- bare (110) surface of GaAs, etch step *Ga + *AsH2 + HF(g) → *Ga-F + AsH3(g) (HF turning AsH2 into AsH3; once the site has reacted with 2 HF), 1.35 nm² cell: RPBE//r2SCAN+rVV10 (remark: not checked against measurements; a better way to the gas may need less) largest forward energy span between any two states of the reaction profile, including desorption 0.27 eV
- an extra S atom in amorphous Ta2N, mean over cells, without zero-point energy: PBEsol on rescaled r2SCAN geometries (remark: not checked against measurements; an unconverged hop may be higher; for H in metallic glasses such barriers are mostly above the measured ones; a learned potential made the glass) E_a per atom for permeation from triplet S₂(g) 0.69 eV
- Ni substituting for Si at the (131) twin boundary in C54 TiSi2, one solute atom per 0.73 nm², with a the shortest axis and c the longest: r2SCAN meta-GGA (remark: not checked against measurements) change in ideal work of separation per segregant atom, Rice-Wang thermodynamic model, segregant at its most favourable site on either fracture surface (negative if embrittling) 0.29 eV, W_sep(segregated) − W_sep(clean), solute at the lowest-energy site on either fracture surface 0.06 J m-2, E_seg^FS (substitutional in bulk TiSi₂ → lowest-energy site on either fracture surface, negative = bound) -0.95 eV
- surface decomposition of CH₃CHC* to CH₂CHC* + H* on the Al termination of Ni₂Al₃(10-11): r2SCAN+rVV10//rev-vdW-DF2 (remark: the same calculation in rev-vdW-DF2 missed its lab check) activation barrier relative to the adsorbed reactant 1.12 eV
- gaseous Mo(CNMe), name: (methyl isocyanide)molybdenum: binary-encounter-Bethe (BEB) theory on G0W0 levels//ωB97X-D3(BJ) (remark: not checked against measurements; a ground state's spin is unsure) electron-impact TICS at 50 eV 15.0 Å², electron-impact TICS at 70 eV 15.3 Å², electron-impact TICS at 100 eV 14.6 Å², electron-impact TICS at 200 eV 11.3 Å², electron-impact TICS at 500 eV 6.56 Å², electron-impact TICS at 1000 eV 3.95 Å²
- gaseous ZrF4(PMe3), name: tetrafluoro(trimethylphosphine)zirconium: binary-encounter-Bethe (BEB) theory on G0W0 levels//ωB97X-D3(BJ) (remark: not checked against measurements) peak total electron-impact ionisation cross-section 20.9 Å², position of the maximum in the electron ionisation cross-section 88 eV
- CTa (space group Fm-3m), unsupported 0.47-nm-thick nanosheet with (110) faces, made, 3 atomic layers, 300 K, current along [001]: r2SCAN meta-GGA (remark: not checked against measurements; magnetic here, unlike the bulk, perhaps spuriously) ballistic conductance per unit width 3.60 G₀/nm, area-specific ballistic conductance G_bal/A 0.589 ×10¹⁵ S/m², (G_bal/A)/(G_bal/A)_bulk 0.626, conductivity relative to bulk at the same constant relaxation time 0.292, relative contribution of the majority spin channel to the total ballistic conductance 47 %
- SiCl4 adsorbed on Si-terminated IrSi(011) (axes b < a < c) precovered with 2.5 CH2CHCH2 per nm², 1.57 nm² cell: RPBE//rev-vdW-DF2 (remark: the same calculation in rev-vdW-DF2 missed its lab check on clean surfaces) ΔE_ads (negative for stable adsorption) 0.31 eV, ΔΔE_ads vs. clean surface (positive = weaker binding) 0.03 eV
- 4H-CSi, Si_{C}-Oᵢ, 4H polytype, charge -1, spin 1/2, on the hexagonal site of C, about Cs symmetry, nucleus: Si with 4 C at 1.88 to 1.89 Å, 4.89 Å from the atom with the most spin: r2SCAN on HSE06 geometries (remark: this charge is never the stable one) spin-up minus spin-down electron count in the atom's Voronoi cell 0.018 electrons
- gas-phase protolysis SiCl(CH3)3 + CH3C(O)OH → SiCl(CH3)2(OC(CH3)(O)) + CH4: PBE0-D3(BJ)//ωB97X-D3(BJ) ΔH of reaction at 298 K -91.6 kJ/mol
- a-InGaZnO₄ with OH coverage of 6.9 nm⁻², surface Zn atom (bonded to 4 O; 2.5 Å below the adsorbate-free surface's top heavy atom; one of 2 alike) beside the adsorbed product of the step O-InCl2* + H2O → O-InCl(OH)* + HCl (earlier: InCl3 monomer binds at O-H and loses Cl as HCl), coverage 0.86 per nm²: HSE06 ΔSCF on r2SCAN+rVV10 geometries (remark: its lab check passed, but had no case like this; one small patch, and a learned potential made the glass; the surface is metastable, as it has a lower form; its calibration, in a metal, may not carry over; the product may have lower forms) BE(Zn 2p3/2) relative to E_vac of the surface prior to adsorption (single-line experimental calibration) 1025.81 eV
- amorphous indium gallium zinc oxide with an atomic ratio of In:Ga:Zn = 3:2:1, Ga atom (bonded to 4 O; 3.48 Å from the defect) at an O vacancy (charge 0; the missing O was bonded to 1 In, 1 Ga and 1 Zn; nearest metals Zn at 1.5 Å, Ga at 1.7 Å, In at 2.5 Å, In at 3.1 Å and Ga at 3.4 Å): HSE06 on r2SCAN geometries (remark: such values missed their lab check; a learned potential made the glass; the sign means little, as η is near 1) quadrupole interaction constant C_Q of the ⁷¹Ga nucleus -23.8 MHz
- gas-phase addition MoO2Cl2 + SiCl(CH3)3 → MoO(Si(CH3)3(O))Cl3: ωB97X-D3(BJ) Si–Cl distance in the product (broken bond) 3.71 Å, MBO(Si···Cl) for the cleaved bond in the product 0.00, length of the newly formed Mo–Cl bond in the product 2.31 Å, MBO of the newly formed Mo–Cl bond in the product 1.01, length of the newly formed Si–O bond in the product 1.71 Å, MBO of the newly formed Si–O bond in the product 0.83
- HCl-adsorbed Cu₂O(111) (surface density 2.4 HCl nm⁻², no preadsorbed species), reaction HCl(g) → HCl(surface, split or whole), 1.24 nm² cell: RPA@PBEsol//r2SCAN+rVV10 (remark: not checked against measurements; a rebuilt layer, which a real surface needn't reach) mean differential reaction energy over the range from zero to this coverage -2.04 eV
- sapphire (Al₂O₃), Ca_{Al}-Zr_{Al}, charge -1, spin 1/2, about C3 symmetry, nucleus: Al with 6 O at 1.84 to 2.01 Å, 3.53 Å from the atom with the most spin, mean of 3 alike: HSE06 hybrid DFT (remark: the isotropic part lacks core polarization) isotropic hyperfine parameter a for ²⁷Al 3.95 MHz, ²⁷Al dipolar hyperfine coupling b (A_∥ = a_iso + 2b) 0.60 MHz
- α-cristobalite SiO₂(101) with a single-silanol density of 4.9 nm⁻², band of the Mo-C stretch of CH2 bonded to C and Mo (one mode per cell) at the reacting site after the step O-MoCl4* + BEt3 → O-MoEtCl3* + BEt2Cl (earlier: MoCl5 binds at O-H and loses Cl as HCl), 1.6 nm² cell: rev-vdW-DF2 (remark: not checked against measurements; the product may have lower forms) integrated IR absorption intensity per cell, polarised along the surface normal 5.0 km/mol
- the reaction CH3OH* → CH3* + OH* on Mo(321) precovered with 10.8 F per nm², 1.11 nm² cell: RPBE//rev-vdW-DF2 (remark: not checked against measurements) reaction energy E_rxn, non-interacting separate adsorbates -0.53 eV
- a free-standing (101) film of 6 cation layers cut from tetragonal (P42/nmc) Hf0.5Zr0.5O2, indexed on a 3.6 × 3.6 × 5.2 Å cell, Hf and Zr in alternate planes, bare, doped with 2 Ga for Hf and 1 O vacancy per 45 Å² cell, dopants in the second cation layer: one-shot HSE06 on r2SCAN+rVV10 orbitals and geometries (remark: the same calculation in r2SCAN+rVV10 missed its lab check; the doped film is only metastable; the doped film is only metastable with the dopants in the middle) segregation energy per Ga atom from the film center, negative if favored -0.381 eV per Ga
- wurtzite-type AlN with calcium substituted on 8.33% and hafnium on 8.33% of the cation sites, (0001) film at +3% biaxial strain, one quasi-random Al40Ca4Hf4N48 cell, uniform polarization reversal through the layered hexagonal structure: r2SCAN+rVV10 (remark: this method missed its lab check; real films switch at far lower fields) E_c,int from the path's maximum slope, forward direction 19.1 MV/cm, E_c,int from the path's maximum slope, backward direction 18.5 MV/cm
- bare RuO₂(110) surface, ordered monolayer of the phosphonic acid C4H11O3P (R-PO(OH)2 → RPO3H* + H*, R = butyl, H* on a surface anion), 3.4 molecules per nm², 2 per cell: rev-vdW-DF2 (remark: this kind of calculation missed its lab check; r2SCAN+rVV10's magnetism here may be an artefact; such changes were mostly too negative; a proton has passed between the heads, so the equation gives their average form; without spin, though the layer may be magnetic) overlayer-induced change in work function ΔW -0.63 eV
- single Cu adatom on the Al(111) surface alloy with 25 at.% Ti in the outermost layer: transition-state theory on r2SCAN+rVV10 (remark: not checked against measurements; the adatom is metastable, as it's lower once it enters or rearranges the surface; the added element's arrangement is assumed) per-path rate constant for hopping in the lowest-barrier direction at 25 °C 1.1e+09 s⁻¹, per-path rate constant for hopping in the lowest-barrier direction at 100 °C 4.9e+09 s⁻¹, per-path rate constant for hopping in the lowest-barrier direction at 250 °C 2.6e+10 s⁻¹, per-path rate constant for hopping in the lowest-barrier direction at 400 °C 6.7e+10 s⁻¹
- decomposition of chemisorbed or physisorbed SiH₂N(CH₃)₂ to surface-bound SiHN(CH₃)₂ and H on Co/Si-terminated CoSi₂(110): r2SCAN+rVV10//rev-vdW-DF2 (remark: not checked against measurements) reaction energy E_rxn, non-interacting separate adsorbates -0.06 eV
- one Sb adatom on a θ-TaN(0001) slab whose next N layer is wholly NH: RPBE (remark: not checked against measurements; an idealized termination) E_ads (vs. isolated atom, negative = bound) -0.173 eV
- reaction Ru(Me-amd)2(CO)2* → Ru(CH3NC(CH3)NCH2)(Me-amd)(CO)2* + H* on Ru(10-15) precovered with 10.6 B per nm², 1.69 nm² cell, Me-amd: N,N'-dimethylacetamidinate: RPBE//rev-vdW-DF2 (remark: the surface itself rearranges; a bond is so stretched that an adsorbate may be little more than its pieces; the barrier may be far too high, as the path may not begin at the reactant's lowest pose; the search may have missed a lower arrangement of the layer) activation barrier relative to the adsorbed reactant 0.71 eV
- reaction Cu(hfac)(cod)* → Cu(hfac)* + cod* on Al-terminated θ-CuAl2(001) precovered with 1.6 CH3CH(CH2)CH3 per nm², 1.83 nm² cell, cod: 1,5-cyclooctadiene, hfac: hexafluoroacetylacetonate: RPBE//rev-vdW-DF2 (remark: the layer has a lower arrangement that the search missed; the saddle has no imaginary mode on a rigid slab; the surface itself rearranges; the layer rearranges into a lower form than its reference; further bonds break past the saddle) apparent activation barrier, referenced to the gas-phase reactant 0.40 eV
- Hf (space group P6₃/mmc), Bi_{Hf}: PBEsol on r2SCAN geometries (remark: not checked against measurements) heat of solution of Bi from bulk bismuth -0.17 eV
- aqueous conversion of [La(C4H5O6)(H2O)7]²⁺ (square antiprismatic, singlet, ligand bound by 1 carboxyl O, protonated at alcohol O ×2 and carboxyl O) to [La(C4H5O6)(H2O)5]²⁺ (square antiprismatic, singlet, ligand bound by 2 alcohol OH and 1 carboxyl O, protonated at carboxyl O and coordinated alcohol O ×2), balanced by liquid water; ligand, in any protonation state: L-tartrate: r2SCAN-D4/SMD//B3LYP-D4 with no outer waters (remark: not checked against measurements) standard Gibbs free energy change at 25 °C 6.7 kJ/mol
- the product complex of the gas-phase silylation TaH3Cp2 + SiH4 → TaH3(SiH3)Cp + CpH, singlet: r2SCAN-D4//ωB97X-D3(BJ) (remark: not checked against measurements) ΔH(298 K) relative to separated reactants 57.2 kJ/mol
- amorphous TiSi2O6, reaction Si-O + H2O → Si-OH + H-O of one molecule with one Si-O bond, at one 1.61 Å bond picked as typical, with the attacked Si bonded to 4 O, and the leaving O to 1 Si and 1 Ti at an angle of 139° to the bond: r2SCAN on r2SCAN+rVV10 geometries (remark: the same calculation in r2SCAN+rVV10 missed its lab check on reaction energies; a learned potential made the glass; other bonds change too; the search is unsure in glasses with a metal; the attacked bond doesn't fully break; counted from a lower form of the glass) ΔE_rxn (vs. free molecule + empty glass, negative = favourable) 0.34 eV
- anatase TiO₂ co-doped with 1 Ga and 1 V on Ti sites per 16 formula units, lowest arrangement found, stress-free, space group P1: r2SCAN+rVV10 (remark: not checked against measurements) largest oxygen shift from the ideal position 0.15 Å
- amorphous In-Ga-Zn oxide (In:Ga:Zn = 1:4:1), O atom (bonded to 2 Ga and 2 Zn at 1.87 to 2.50 Å), defect-free, quenched sample 7: LAK on r2SCAN geometries (remark: such values missed their lab check; a learned potential made the glass) ¹⁷O NMR quadrupolar coupling parameter C_Q 4.21 MHz
- In-Ga-O in the amorphous phase (In:Ga at. ratio 2:1), O atom (neighbours Ga at 2.03 Å (which has 5 O), In at 2.08 Å (4 O), In at 2.14 Å (6 O); 2.39 Å from the defect) at an O vacancy (charge +2; the missing O was bonded to 4 In; nearest metals In at 2.2 Å, In at 2.4 Å, In at 2.6 Å, In at 2.7 Å and In at 3.5 Å): LAK with a full core hole on r2SCAN geometries (remark: such values missed their lab check; a learned potential made the glass) defect-induced shift of the same atom's O K-edge onset -0.59 eV, O K-edge absorption centroid shift relative to the same atom without the defect -0.37 eV